First-principles data

- monoclinic ZrO2 [P21/c], vacancy of O next to a vacancy of O, charge -1, spin 1/2, on the O site with 4 Zr at a mean 2.21 Å and the O site with 4 Zr at a mean 2.21 Å, about Ci symmetry, nucleus: Zr with 7 O at 2.03 to 2.29 Å, 3.93 Å from the atom with the most spin, mean of 2 alike: PBEsol on HSE06 geometries (remark: hardly checked against measurements for such a metal; much of the isotropic part may be the PAW potential's error; the isotropic part is numerically unsure by about 3 MHz; the orbital term is left out, and may be large; the isotropic part lacks core polarization) isotropic ⁹¹Zr hyperfine coupling a -3.12 MHz